Q: What does r2SCAN+rVV10 give for F2 adsorbed on bare Pt(111) (coverage 0.94 per nm², reacted: split into 2 × F (on Pt), 1 F-F bond opened)?
A: The shortest bond length between an F atom of the adsorbate and an Pt atom of the surface is 1.94 Å.